Task: estimate the DFT-r2SCAN result for the RbAuSe (100) surface in Cmcm (6.8 Å thick layer).
Answer: E_surf 0.2 J/m²

Q: What does SevenNet-l3i5 (machine-learned potential) give for the Ag₃Cu (110) surface in P4/mmm (6.0 Å thick layer)?
A: The E_surf is 0.9 J/m².

Task: estimate the DFT-PBEsol result for the Ta₄Pt (100) surface in I4/m (7.1 Å thick layer).
Answer: E_surf 2.7 J/m²

Q: What does DFT-PBEsol give for the TiV₄Pt₅ (110) surface in P4/mmm (3.8 Å thick layer)?
A: The E_surf is 2.7 J/m².

Task: estimate the PBEsol+SOC result for the K₂Pd₃Te₄ (001) surface in Fmmm (13.5 Å thick layer).
Answer: E_surf 0.1 J/m²

Q: What does vdW-DF-cx give for the (110) surface plane of lautite (CuAsS) (3.6 Å thick layer) (remark: doubtful: it includes the strain energy of another functional's geometry)?
A: The E_surf is 0.8 J/m².

Task: estimate the DFT-PBEsol result for the Fe₃Pd₅ (110) surface in P4/mmm (3.8 Å thick layer).
Answer: E_surf 2.1 J/m²

Q: What does DFT (LDA) give for the Pd₃AuCu (001) surface in C2/c (8.9 Å thick layer) (remark: doubtful: it includes the strain energy of another functional's geometry)?
A: The E_surf is 1.7 J/m².

Task: estimate the EAM (force field) result for the WAgCu (100) surface in I4mm (10.9 Å thick layer).
Answer: E_surf 1.7 J/m²

Task: estimate the MACE-MPA-0 (machine-learned potential) result for the ordered Mg₀.₅Cd₀.₅O (010) surface in Pmmn (4.5 Å thick layer).
Answer: E_surf 0.6 J/m²

Task: estimate the DFT-HSE06 result for the TiV₂WN₂ (010) surface in Imm2 (6.3 Å thick layer) (remark: doubtful: it includes the strain energy of another functional's geometry).
Answer: E_surf 2.2 J/m²

Task: estimate the MACE-MPA-0 (machine-learned potential) result for the (100) surface of LaS2 in Pnma (8.0 Å film).
Answer: E_surf 0.4 J/m²

Task: estimate the DFT-HSE06 result for the RhCo₂Pt (100) surface in I4̄m2 (3.7 Å thick layer) (remark: doubtful: it includes the strain energy of another functional's geometry).
Answer: E_surf 1.8 J/m²

Task: estimate the HSEsol result for the AuInTe₂ (001) surface in I4̄2m (13.8 Å thick layer) (remark: doubtful: it includes the strain energy of another functional's geometry).
Answer: E_surf 0.1 J/m²

Q: What does DFT-PBEsol give for the ordered In₀.₈Ga₀.₂As (112̄0) surface in R3m (6.4 Å thick layer)?
A: The E_surf is 0.6 J/m².

Task: estimate the DFT (LDA) result for the (100) surface plane of hafnium dioxide (HfO₂) in Pmn2₁ (8.5 Å thick layer) (remark: doubtful: it includes the strain energy of another functional's geometry).
Answer: E_surf 2.2 J/m²

Q: What does PET-MAD-S 1.6 (machine-learned potential) give for the (100) surface of Cd6S5Te in C2 (6.3 Å film)?
A: The E_surf is 0.5 J/m².

Q: What does SCAN+rVV10 give for the ScPt₂In (110) surface in P4/mmm (7.3 Å thick layer) (remark: doubtful: it includes the strain energy of another functional's geometry)?
A: The E_surf is 1.2 J/m².

Q: What does DFT-r2SCAN give for the (100) surface of YCu4Zn2 in I4/mmm (6.4 Å film)?
A: The E_surf is 1.5 J/m².

Task: estimate the DFT-HSE06 result for the ScInSe₂ (112̄0) surface in R3̄m (7.7 Å thick layer).
Answer: E_surf 0.5 J/m²

Q: What does DFT-HSE06 give for the Sc₂CS (112̄0) surface in P6₃/mmc (6.8 Å thick layer) (remark: doubtful: it includes the strain energy of another functional's geometry)?
A: The E_surf is 1.7 J/m².

Task: estimate the DFT-HSE06 result for the (100) surface of Ir2Co in C2/m (9.3 Å film) (remark: doubtful: it includes the strain energy of another functional's geometry).
Answer: E_surf 2.9 J/m²

Task: estimate the DFT (LDA) result for the Ti₄CuGa₅ (110) surface in P4/m (13.1 Å thick layer) (remark: doubtful: it includes the strain energy of another functional's geometry).
Answer: E_surf 2.2 J/m²

Task: estimate the vdW-DF2 result for the RuPtNi₃Al₅ (110) surface in P4mm (4.2 Å thick layer) (remark: doubtful: it includes the strain energy of another functional's geometry).
Answer: E_surf 1.1 J/m²

Q: What does DFT-HSE06 give for the (100) surface of Ag3Cu4 in I4/mmm (4.2 Å film) (remark: doubtful: it includes the strain energy of another functional's geometry)?
A: The E_surf is 1.1 J/m².

Task: estimate the rMS-RPBEl result for the B19′ NiTi (001) surface (18.6 Å thick layer) (remark: doubtful: it includes the strain energy of another functional's geometry).
Answer: E_surf 1.8 J/m²

Q: What does DFT-r2SCAN give for the Sc₄AsSe₄ (001) surface in I4/m (5.4 Å thick layer)?
A: The E_surf is 0.4 J/m².

Task: estimate the r²SCAN+SOC result for the MgRhSb (110) surface in F4̄3m (6.6 Å thick layer) (remark: doubtful: it includes the strain energy of another functional's geometry).
Answer: E_surf 1.0 J/m²

Task: estimate the MACE-MPA-0 (machine-learned potential) result for the (111) surface plane of molybdenum(IV) oxide (MoO₂) in Fm3̄m (8.5 Å thick layer).
Answer: E_surf 0.6 J/m²

Task: estimate the DFT-r2SCAN result for the (11-20) surface of MgSc4AgZn2 in R-3m (4.8 Å film).
Answer: E_surf 1.3 J/m²

Q: What does vdW-DF3-opt1 give for the CaRuAsF (100) surface in P4/nmm (8.1 Å thick layer) (remark: doubtful: it includes the strain energy of another functional's geometry)?
A: The E_surf is 1.4 J/m².

Q: What does DFT-PBEsol give for the Zn₄Ga₅Al₂ (001) surface in C2/m (12.1 Å thick layer)?
A: The E_surf is 0.9 J/m².